HSE06 hybrid DFT predicts that the C-vacancy pair (CSi–VN) in beta-silicon nitride (N site, CN = 3 (Si), d_avg = 1.74 Å, M = 0 μB (q = -1), 1 μB (q = -2), metastable at q = -1) (remark: such barriers missed their lab check, and real ones can be far lower) has a classical activation energy for electron capture at charge -1, from the CC diagram of 0.37 eV and a Marcus barrier height for electron trapping at the defect with charge -1 of 0.34 eV.